Computed values

crystal  functional  remark  Φm,eff [eV]
Ti3Mg on amorphous Al2O3  r²SCAN  a learned potential made the glass; this method failed a lab check: effective work function on HfO₂  3.638
a-HfSiO4 covered by crystalline MoTi, with 7 interfacial O atoms per nm²  r²SCAN  a learned potential made the glass; this method failed its lab check  4.279
SbW on amorphous Al2O3  r²SCAN  a learned potential made the glass; this method failed a lab check: effective work function on HfO₂  4.670
crystalline Ti3Rh on amorphous HfO2 with 4.5 O/nm² between them  r²SCAN  a learned potential made the glass; this method failed its lab check  3.669
Ni3Pt on amorphous Al2O3  r²SCAN  a learned potential made the glass; this method failed a lab check: effective work function on HfO₂  4.676
a-ZrO2 covered by largely disordered LuY  r²SCAN  a learned potential made the glass; this method failed its lab check  3.612
a-Al2O3 covered by crystalline TaTiN2, with 2 interfacial O atoms per nm²  r²SCAN  a learned potential made the glass; this method failed its lab check  3.787
a-Al2O3 covered by Cd  r²SCAN  a learned potential made the glass; this method failed a lab check: effective work function on HfO₂  3.792
a-ZrO2 covered by CaIr  r²SCAN  a learned potential made the glass; this method failed a lab check: effective work function on HfO₂  3.595
a-ZrO2 covered by crystalline Nb3HfN4, with 7 interfacial O atoms per nm²  r²SCAN  a learned potential made the glass; this method failed its lab check  4.972
a-ZrO2 covered by crystalline Mo3NbC4  r²SCAN  a learned potential made the glass; this method failed its lab check  4.129
a-HfO2 covered by Co3Si  r²SCAN  a learned potential made the glass; this method failed a lab check: effective work function on HfO₂  4.351
Ca3Zn on amorphous HfSiO4  r²SCAN  a learned potential made the glass; this method failed a lab check: effective work function on HfO₂  3.619
largely disordered BeIr on amorphous Al2O3 with 2 O/nm² between them  r²SCAN  a learned potential made the glass; this method failed its lab check  4.538
crystalline PdV on amorphous Al2O3 with 4.5 O/nm² between them  r²SCAN  a learned potential made the glass; this method failed its lab check  5.130
Pb3Ir on amorphous ZrO2  r²SCAN  a learned potential made the glass; this method failed a lab check: effective work function on HfO₂  4.133
a-ZrO2 covered by crystalline NiRu  r²SCAN  a learned potential made the glass; this method failed its lab check  4.378
crystalline ScTa on amorphous ZrO2 with 4.5 O/nm² between them  r²SCAN  a learned potential made the glass; this method failed its lab check  3.511
a-ZrO2 covered by crystalline NbZr, with 4.5 interfacial O atoms per nm²  r²SCAN  a learned potential made the glass; this method failed its lab check  3.516
a-Al2O3 covered by crystalline NbTa  r²SCAN  a learned potential made the glass; this method failed its lab check  3.951
a-HfSiO4 covered by crystalline Sc  r²SCAN  a learned potential made the glass; this method failed its lab check  3.500
largely disordered BaRe on amorphous HfO2 with 4.5 O/nm² between them  r²SCAN  a learned potential made the glass; this method failed its lab check  3.423
Ta3Zr on amorphous HfSiO4  r²SCAN  a learned potential made the glass; this method failed a lab check: effective work function on HfO₂  4.015
a-ZrO2 covered by RhSc  r²SCAN  a learned potential made the glass; this method failed a lab check: effective work function on HfO₂  3.714
a-ZrO2 covered by crystalline Ru, with 7 interfacial O atoms per nm²  r²SCAN  a learned potential made the glass; this method failed its lab check  5.513
a-ZrO2 covered by crystalline HfZrC2, with 7 interfacial O atoms per nm²  r²SCAN  a learned potential made the glass; this method failed its lab check  3.640
a-ZrO2 covered by crystalline Zr3TiN4, with 7 interfacial O atoms per nm²  r²SCAN  a learned potential made the glass; this method failed its lab check  4.336
crystalline Os on amorphous ZrO2 with 2 O/nm² between them  r²SCAN  a learned potential made the glass; this method failed its lab check  4.821
Ti3Ta on amorphous Al2O3  r²SCAN  a learned potential made the glass; this method failed a lab check: effective work function on HfO₂  3.716
crystalline Nb3Rh on amorphous ZrO2 with 2 O/nm² between them  r²SCAN  a learned potential made the glass; this method failed its lab check  3.884
a-HfSiO4 covered by crystalline MoTa, with 7 interfacial O atoms per nm²  r²SCAN  a learned potential made the glass; this method failed its lab check  4.522
a-HfO2 covered by Ag3Ir  r²SCAN  a learned potential made the glass; this method failed a lab check: effective work function on HfO₂  4.171